At the PBEsol+D3 level, trigonal Cd<sub>2</sub>MgS<sub>2</sub>Te (P3m1) shows an E<sub>f</sub> of -0.75 eV per atom.
According to HSE, tetragonal NaCuHgSiS<sub>4</sub> (I-4) has an E<sub>f</sub> of -0.68 eV per atom.
At the GGA-PBEsol level, tetragonal TaRh<sub>2</sub>Zn (P4/mmm) shows an E<sub>f</sub> of -0.49 eV per atom.
According to r²SCAN, monoclinic Ca<sub>2</sub>MgY<sub>3</sub>Te<sub>3</sub>Se<sub>3</sub> (Cm) has an E<sub>f</sub> of -1.75 eV per atom.
According to HSE, tetragonal LiZn<sub>2</sub>GaO<sub>4</sub> (I-42m) has an E<sub>f</sub> of -1.81 eV per atom.
At the MACE-MPA-0 (machine-learned potential) level, tetragonal Zn<sub>4</sub>RhCu (I4/mmm) shows an E<sub>f</sub> of -0.21 eV per atom.
At the r2SCAN+D3(BJ) level, trigonal B<sub>6</sub>Sb<sub>5</sub>P (P31m) shows an E<sub>f</sub> of 0.21 eV per atom.
At the TPSS level, cubic BaAlF<sub>6</sub> (Fm-3m) shows an E<sub>f</sub> of -3.20 eV per atom.
At the SCAN+rVV10 level, hexagonal TiSTe (P6<sub>3</sub>mc) shows an E<sub>f</sub> of -1.19 eV per atom.
According to BEEF-vdW, tetragonal Sr<sub>3</sub>V<sub>2</sub>O<sub>6</sub> (I4/mmm) (remark: doubtful: it includes the strain energy of another functional's geometry) has an E<sub>f</sub> of -2.66 eV per atom.
According to HSE, trigonal Cd<sub>3</sub>Zn<sub>3</sub>S<sub>4</sub>Te<sub>2</sub> (P3m1) has an E<sub>f</sub> of -0.74 eV per atom.
At the GGA-PBEsol level, rhombohedral Cd<sub>5</sub>PbSSe<sub>5</sub> (R3) shows an E<sub>f</sub> of -0.50 eV per atom.